DFT results

Cl substituting for Si at the coincidence interface of C54 TiSi2(001) with Ti-terminated TiN(111), one solute atom per 1.38 nm², matched at 7:19 surface cells, rotated by 4.2°, TiN strained by -3.1% and -3.6%, with a the shortest axis and c the longest | r2SCAN (remark: not checked against measurements; an idealized interface, with no sites tried inside the TiN; may not be fully relaxed; the host has moments that may be an artifact; the interface was relaxed in a higher electronic state; the fracture surfaces are metastable; the conductor would break within itself first) | ΔE_seg (substitutional site in bulk TiSi2 → TiN fracture surface, < 0 if bound): -4.36 eV